Calculated properties

a single Zn adatom on the W(110) surface was studied in r2SCAN+rVV10, where its minimum adatom–W distance in the ground-state adsorption geometry equals 2.57 angstrom, its adatom height at the lowest-energy site, relative to the outermost atom of the clean surface equals 1.96 angstrom, its Bader charge at the most stable site equals -0.05 e and its Hirshfeld spin moment (absolute value) of the adsorbed atom at its global-minimum adsorption site equals 0.00 μB.